DFT results

compound & space group & system & theory & remark & strain energy E$_{s}$ [meV/atom] & tension-positive uniaxial stress [GPa] \\
\hline
TiCo$_{2}$Al & P4/mmm & uniaxial [001] strain of -1.5% & EAM (force field) & doubtful: it relaxed to a cell whose proportions differ from the given one's by over 8% & 0.472 & -0.814 \\